First-principles data

Calculations on rutile TiO2 with 1 Mg for Ti and 1 O vacancy in 8 formula units (lowest arrangement found, (001) film at -2% biaxial strain, space group Cm) with LDA (remark: not checked against measurements) yield an energy cost of straining the stress-free cell of 25.1 meV per formula unit and a ⟨σ∥⟩ (tension positive) of -6.8 GPa.